intermetallic OsRh4 [C2/m]; r2SCAN meta-GGA; elastic Debye temperature: 486.7 K
intermetallic Mg2PdAl [P63/mmc], (0001) surface, 8.6 Å slab; r2SCAN meta-GGA; surface energy: 0.83 J/m2
Al5P2As2Sb [Cm], Sn substitutional on Al (Sn_Al) (next to 1 As and 3 P), 1/15 substitution; HSEsol; computed gap between filled and empty levels: 0.000 eV; largest spin moment on one atom: 0.161 μB
intermetallic ScHfAu4 [P4/mmm], (110) surface, 9.9 Å slab; DFT (PBEsol); work function: 4.54 eV